{"compound": "Sb4O5S5", "space_group": "No. 2", "method": "DFT (PBEsol)", "volume [Å³ per atom]": 22}
{"compound": "Rb2Pd3Se4", "space_group": "Fddd", "system": "+1% uniaxial strain along [010]", "method": "DFT (PBEsol)", "volume [Å³ per atom]": 26}
{"compound": "nickel oxide", "space_group": "No. 131", "lab value": "NiO (phase not stated): band gap = 3.6 eV (most typical of reported values)", "method": "HSE06 hybrid DFT", "computed band gap [eV]": 2.3}
{"compound": "HfZrGeSnO8", "space_group": "No. 82", "method": "DFT (PBE)", "mean electron mass [electron masses]": 0.53}
{"compound": "Ta4MoS8", "space_group": "P-3m1", "method": "r2SCAN meta-GGA", "density of states within about 0.4 eV of the Fermi level [states/eV per atom]": 0.463}
{"compound": "ZrNbN2", "space_group": "No. 164", "method": "WC", "remark": "doubtful: it includes the strain energy of another functional's geometry", "energy relative to the P3m1 order [meV/atom]": 8.503}
{"compound": "vanadium nitride", "space_group": "No. 194", "system": "on the lattice of MoN", "method": "PBE+rVV10L", "density of states within about 0.2 eV of the Fermi level [states/eV per atom]": 0.496, "mean Fermi velocity [10⁵ m/s]": 2.437}
{"compound": "ordered Pt2Ge0.5Si0.5", "space_group": "No. 187", "method": "DFT (PBEsol)", "density of states within about 0.2 eV of the Fermi level [states/eV per atom]": 0.458}